Computed values

Experiment gives DySI (hexagonal) a density of 5.23 g/cm³ (X-ray density). According to r²SCAN+D4, DySI (Pmmn, #59) has a crystallographic density D_x of 5.15 g/cm3 and a ΔE vs. competing phases of -12 meV/atom. At the r²SCAN+rVV10 level, sodium hexafluorostannate(IV) (Na₂SnF₆) (Fddd, #70) shows an enthalpy of formation of -2.9 eV per atom. At the r2SCAN level, perite (PbBiO₂Cl) shows an optical dielectric constant of 5.21, a min. optical phonon freq. (Γ point) of 68 cm-1, a highest zone-centre phonon wavenumber with the longitudinal-optical (LO) correction of 561 cm-1 and an average frequency of the IR-active modes of 100 cm-1. According to r2SCAN, NaNi₂S₃ (R3̄m, #166) has a crystallographic density D_x of 3.62 g/cm3, a ΔE vs. competing phases of 20 meV/atom and a cohesive energy of 3.87 eV per atom. At the r2SCAN level, CsNb(PO₄)₂ (P2₁/m, #11) shows an enthalpy of formation of -2.6 eV per atom. At the r²SCAN+rVV10 level, Na₄SnO₃ (Cc, #9) shows a magnetic moment of 0.0 μB/atom. At the DD-r²SCANH with spin-orbit coupling level, Cs₂LaAcO₄ (P3̄m1, #164) shows a calculated electronic band gap of 5.0 eV. According to PBE, Y₃Si₂ (P4/mbm, #127) has a magnetic moment of 0.0 μB/atom. According to isotropic Eliashberg theory in r²SCAN, Li₂RhIn (F4̄3m, #216) has a r2SCAN superconducting transition temperature from isotropic Eliashberg theory of 0.0 K. According to isotropic Eliashberg theory in PBEsol, Ta₂Nb (Fmmm, #69) has a T_c (isotropic Migdal–Eliashberg) of 9.7 K. According to r2SCAN, Th₃C₂As (Fddd, #70) has an enthalpy of formation of -0.8 eV per atom. At the r2SCAN level, ordered K₀.₂₅Li₀.₇₅NO₃ (R32, #155) shows an optical dielectric constant of 2.39, a lowest optical phonon frequency of -33 cm-1 and a highest zone-centre phonon wavenumber with the longitudinal-optical (LO) correction of 1510 cm-1. According to r2SCAN, Na2Ni3S4 (Fddd) (remark: without LO-TO splitting) has an ω_max(Γ) of 388 cm-1. According to r2SCAN, NaCu₂S₂ (P3̄m1, #164) has a transparency bandwidth above the lowest plasmon energy of 0.18 eV, a hyperbolic window width ΔE of 0.56 eV, a chroma √(a*² + b*²) of 1, a perceptual lightness L* of 39, a redness (a*) of 1 and a b* (yellowness/blueness) of 1. Experiment gives Se0.5Te0.5 (alloy, P3121) an optical gap of 0.75 eV (approximate, nominal composition, optical absorption). According to HSE06, TeSe (P3₂21, #154) has a calculated electronic band gap of 1.1 eV. According to r²SCAN+D4, Ge₂As₂Te (Cmc2₁, #36) has a V/N of 26 Å3/atom.